Sc$_3$InGaN$_5$ (Imm2, no. 44), ε$_{biax}$ = -3% in the (001) plane by MACE-MPA-0 (machine-learned potential) => strain energy per atom 28.75 meV/atom, mean in-plane stress σ$_∥$ (positive = tensile) -14.01 GPa
CsKCa$_2$Bi$_2$ (P4mm, no. 99) by GGA-PBEsol (remark: without LO-TO splitting) => maximum zone-center phonon frequency (no LO-TO splitting) 185 1/cm
sodium chromium disulfide (P$\bar{3}$m1, no. 164) by r²SCAN => elastic stiffness constant C$_{44}$ 32.76 GPa, maximum spin magnetic moment on a single atom 2.933 μ_B, polycrystalline Poisson's ratio ν (Hill average) 0.236, v$_L$ (polycrystal) 6.156 km s⁻¹, polycrystalline shear wave velocity 3.620 km s⁻¹, Debye characteristic temperature from elastic data 456.0 K [experimental value: NaCrS2 (R-3m): ordered moment = 2.48 μB (for Cr, powder neutron diffraction)]
Y$_6$ScInN$_8$ (P2/m, no. 10), ε$_{biax}$ = -1% in the (100) plane by vdW-DF-cx => calculated minimum direct energy gap 0.404 eV